Simulation summary

Within PBEsol, Cu₂Tl₂Se₃S (C2) (pressure: 4 GPa) is found to have a wavenumber of the lowest-lying optical phonon at the Brillouin zone centre (negative if imaginary) of 39.96 cm⁻¹. In4As3Sb (R3m) was studied in PBEsol, where its wavenumber of the lowest-lying optical phonon at the Brillouin zone centre (negative if imaginary) equals 29.31 cm⁻¹. Within PBEsol, Zr₆CdGa (Pm3̄) is found to have a wavenumber of the lowest-lying optical phonon at the Brillouin zone centre (negative if imaginary) of 110.6 cm⁻¹, a dimensionless electron–phonon coupling λ_el-ph of 0.200 and a mean free path l_e of conduction electrons at room temperature of 10.32 nm. Nb₂Pt (P4/nmm) was studied in HSEsol, where its wavenumber of the lowest-lying optical phonon at the Brillouin zone centre (negative if imaginary) equals 73.13 cm⁻¹. As₂O₃ (P31c) (pressure: 7.5 GPa) was studied in r2SCAN, where its wavenumber of the lowest-lying optical phonon at the Brillouin zone centre (negative if imaginary) equals 78.29 cm⁻¹, its ⟨ε_∞⟩ equals 5.005, its mean long-wavelength refractive index equals 2.237 and its linear birefringence (e-ray index minus o-ray index) equals 0.216. Measurements on As2O3 (claudetite, P21/c) at ambient pressure find a size of the birefringence of 0.14 (greatest minus least index). Measurements on As2O3 (phase not stated) at ambient pressure find a refractive index of 1.755 (single crystal, at 589 nm). Within PBEsol, ω-Ti is found to have a wavenumber of the lowest-lying optical phonon at the Brillouin zone centre (negative if imaginary) of 139.1 cm⁻¹. P₂O₂Te (I4/mmm) was studied in r2SCAN, where its wavenumber of the lowest-lying optical phonon at the Brillouin zone centre (negative if imaginary) equals -442.1 cm⁻¹. Within PBEsol, Ga₂STe₂ (I4₁md) is found to have a wavenumber of the lowest-lying optical phonon at the Brillouin zone centre (negative if imaginary) of 34.13 cm⁻¹. Ti3Mn2Pd (P4/mmm) was studied in r2SCAN, where its wavenumber of the lowest-lying optical phonon at the Brillouin zone centre (negative if imaginary) equals 96.16 cm⁻¹. Mg₂Sc₂Cu (I4/mmm) was studied in PBEsol, where its wavenumber of the lowest-lying optical phonon at the Brillouin zone centre (negative if imaginary) equals 121.4 cm⁻¹. CoPt₅ (P4/mmm) was studied in PBEsol, where its wavenumber of the lowest-lying optical phonon at the Brillouin zone centre (negative if imaginary) equals 56.98 cm⁻¹. In₃AlP₂As₂ (Amm2) was studied in PET-MAD-S 1.6 (machine-learned potential), where its wavenumber of the lowest-lying optical phonon at the Brillouin zone centre (negative if imaginary) equals 46.68 cm⁻¹. B₅N₃PAs (Imm2) was studied in PBEsol, where its wavenumber of the lowest-lying optical phonon at the Brillouin zone centre (negative if imaginary) equals 163.6 cm⁻¹. Within r2SCAN, InAl₃P₄ (P3m1) (sheared by +4.5% between the [0001] and [11̄00] axes) is found to have a wavenumber of the lowest-lying optical phonon at the Brillouin zone centre (negative if imaginary) of 60.14 cm⁻¹, a ⟨ε_∞⟩ of 7.824 and a mean long-wavelength refractive index of 2.797. NbZrCN (R3m) was studied in HSE06, where its wavenumber of the lowest-lying optical phonon at the Brillouin zone centre (negative if imaginary) equals 156.5 cm⁻¹. Within PBEsol, Mg3HgO4 (Imm2) is found to have a wavenumber of the lowest-lying optical phonon at the Brillouin zone centre (negative if imaginary) of 55.74 cm⁻¹.